DFT results

DFT (r2SCAN) predicts that CaPd2Ge2 (I4/mmm) has a density of 7.05 g/cm³, an energy above competing phases of -35 meV/atom, a cohesive energy of 4.34 eV/atom and a states at Fermi level of 0.50 per eV per atom. DFT (r2SCAN) predicts that monoclinic Si(OH)$_2$F$_2$ (P2$_1$/c, no. 14) has a density of 2.93 g/cm³, an energy above competing phases of 38 meV/atom and a cohesive energy of 4.69 eV/atom. DFT (r2SCAN) predicts that orthorhombic LiRuPdGe (Pnma, no. 62) has a density of 9.19 g/cm³, a cohesive energy of 4.40 eV/atom and a states at Fermi level of 0.335 per eV per atom. DFT (r2SCAN) predicts that CsCo2NbS6 (C2) has a density of 3.67 g/cm³, an energy above competing phases of 33 meV/atom and a cohesive energy of 4.32 eV/atom. DFT (r2SCAN) gives CaMgC6P (P3m1) a density of 2.38 g/cm³, an energy above competing phases of 60 meV/atom, a cohesive energy of 6.17 eV/atom and a states at Fermi level of 0.17 per eV per atom. DFT (r2SCAN) gives TcIrSi2 (Fm-3m) a density of 11.28 g/cm³, an energy above competing phases of 60 meV/atom, a cohesive energy of 6.25 eV/atom and a states at Fermi level of 0.14 per eV per atom. DFT (r2SCAN) predicts that orthorhombic zinc silicon arsenide (Pna2$_1$, no. 33) has a density of 4.70 g/cm³ and a cohesive energy of 3.24 eV/atom. Experiment gives ZnSiAs2 (chalcopyrite, I-42d) a density of 4.7 g/cm³. DFT (r2SCAN) predicts that rhombohedral Y$_6$WO$_{12}$ (R$\bar{3}$, no. 148) has a density of 5.89 g/cm³, an energy above competing phases of -17 meV/atom and a cohesive energy of 7.14 eV/atom. In experiments on Y6WO12 (Fm-3m), the density is 6000 kg/m³.